First-principles data

When a neutral P-on-N antisite (P(N)) (site 1 of 3) in In6N3PAs2 in Cm (36-atom supercell, elemental reference states) is calculated with r2SCAN+D3(BJ)-ATM, the energy of formation is -0.78 eV.
We ran hybrid DFT (HSE06) on Ga4AlIn5P4Sb6 in Cm (remark: doubtful: it includes the strain energy of another functional's geometry) and found that its mixing energy relative to Ga2Al3P2Sb3 and Ga2In3P2Sb3 in the R3m structure is -3.443 meV/atom.
When MgZrNi2Bi2(110) in I-42d (8.7 Å thick) is calculated with HSE12s, the calculated bandgap is 0.28 eV.
When S at the I position (S(I)) in SrAcO2I in I4mm (1-in-5 replacement) is calculated with DFT (r2SCAN), the total magnetic moment per cell is 1 Bohr magnetons and the largest single-site spin moment (m_max) is 0.475 Bohr magnetons.
We ran SevenNet-0 (machine-learned potential) on CeOs2Si2(100) in I4/mmm (4.2 Å thick) and found that its specific surface energy is 1.42 J/m².
When a neutral Al-on-Mg antisite (Al(Mg)) (site 2 of 2) in Mg3Ag12Al in P4/mmm (32-atom supercell, elemental reference states) is calculated with rMS-RPBEl (remark: doubtful: it includes the strain energy of another functional's geometry), the energy of formation is 0.32 eV.
We ran optB88-vdW on Co at the Cu position (Co(Cu)) in Cu2NiAsS4 in I-42m (1-in-8 replacement) and found that its DOS near EF (about ±0.4 eV) is 0.569 states/eV per atom.
We ran DFT (r2SCAN) on neutral interstitial H (H(i)) in La2Ir2Ni in C2/m (30-site supercell) and found that its DOS near EF (about ±0.4 eV) is 0.575 states/eV per atom.
We ran hybrid DFT (HSE06) on Bi at the Mg position (Bi(Mg)) in Mg2AgInS4 in I-42m (1-in-10 replacement) (remark: doubtful: the moment doesn't fit the electron count, so bands are partly filled on this k-mesh) and found that its calculated width of the largest electronic gap close to EF is 2.507 eV, its calculated gap between the highest occupied and lowest unoccupied levels is 0.000 eV, its total magnetic moment per cell is 0.750 Bohr magnetons and its largest single-site spin moment (m_max) is 0.196 Bohr magnetons.
When a sheet of Ti2MnTe6 in C2/m (2 monolayers) is calculated with rVV10, the vacuum work function is 4.94 eV.
When a neutral vacancy on the Zr sublattice (V(Zr)) in ZrCo5 in F-43m (24-atom simulation cell, Co-rich chemical potentials) is calculated with DFT (r2SCAN), the energy of formation is 3.03 eV.
When Cl at the O position (Cl(O)) (next to 1 Ge) in melilite-type Ba2MgGe2O7 (1-in-14 replacement) is calculated with DFT (LDA), the total magnetic moment per cell is 0.944 Bohr magnetons and the largest single-site spin moment (m_max) is 0.320 Bohr magnetons.
We ran DFT (LDA) on Mo2Ru4CuAl(11-20) in R-3m (10.6 Å thick) and found that its vacuum work function is 4.86 eV.
We ran HSE12 on H at the N position (H(N)) in WC-type TaN (with 12.5% hydrogen) and found that its DOS near EF (about ±0.4 eV) is 0.240 states/eV per atom.
We ran DFT-PBEsol on the (100) surface of Co5Cu2 in Immm (6.2 Å film) and found that its vacuum work function is 4.57 eV.
When RbCrSe2 in R3m is calculated with r2SCANh, the calculated bandgap is 1.76 eV.
When chalcopyrite LiAlTe2(110) (20.2 Å thick) is calculated with LAK (remark: doubtful: it includes the strain energy of another functional's geometry), the specific surface energy is 0.42 J/m².
When V4Pd(100) in Fmmm (9.2 Å thick) is calculated with MEAM (force field), the specific surface energy is 2.46 J/m².
When a neutral Ta-on-Si antisite (Ta(Si)) in Ta3Si2 in P4/mbm (30-site supercell) is calculated with vdW-DF3-opt2, the DOS near EF (about ±0.4 eV) is 0.520 states/eV per atom.
When a sheet of AgNCO in P21/m (1 layer) is calculated with GAM, the electron effective mass is 0.72 m0.
We ran PET-OMat-S (machine-learned potential) on Pb substituting for Si in CdI2-type SiS2 in P-3m1 (1 in 9) (remark: doubtful: it includes the strain energy of another functional's geometry) and found that its substitution energy E_sub is 2.72 eV.
When Y3PSbAs in C2/m is calculated with PET-OMAD-S (machine-learned potential), the formation enthalpy is -1.46 eV per atom.
We ran DFT (r2SCAN) on TiBiSe2 in P-6m2 and found that its DOS near EF (about ±0.2 eV) is 0.309 states/eV per atom, its ⟨vF⟩ is 6.766 10⁵ m/s and its largest single-site spin moment (m_max) is 0.722 Bohr magnetons.
We ran mBEEF on I at the Se position (I(Se)) in a sheet of SbSeCl (1-in-10 replacement) and found that its vacuum work function is 4.86 eV.
When a neutral vacancy on the Au sublattice (V(Au)) (site 1 of 5) in PtAu15 in P-6m2 (32-site supercell) is calculated with BEEF-vdW, the DOS near EF (about ±0.4 eV) is 0.302 states/eV per atom.
We ran HSE12s on Ti3MoC3(001) in Cmcm (6.4 Å thick) and found that its calculated bandgap is 0.00 eV.
We ran hybrid DFT (HSE06) on a neutral Ag-on-Cu antisite (Ag(Cu)) (site 1 of 6) in Ag5Cu6Al in Cm (36-site supercell) (remark: doubtful) and found that its DOS near EF (about ±0.4 eV) is 0.212 states/eV per atom.
When MgZn2SSe2(100) in I-4m2 (7.9 Å thick) is calculated with HSE03, the calculated bandgap is 3.08 eV.
We ran DFT-PBEsol on a neutral vacancy on the C sublattice (V(C)) (next to 4 Si) in Ti2Si3C5 in Imm2 (50-atom supercell, elemental reference states) and found that its energy of formation is 2.20 eV.
We ran DFT (LDA) on NiBi3(010) in Pnma (10.2 Å thick) (remark: doubtful: it includes the strain energy of another functional's geometry) and found that its specific surface energy is 0.67 J/m².
When NbIr3 in Pm-3m is calculated with SCAN+rVV10 (remark: doubtful: it includes the strain energy of another functional's geometry), the formation enthalpy is -0.74 eV per atom.
When Sb at the As position (Sb(As)) (4-fold site) in Ca2Cu4GeAs3 in C222 (1-in-9 replacement) is calculated with DFT-PBEsol, the DOS near EF (about ±0.4 eV) is 0.266 states/eV per atom.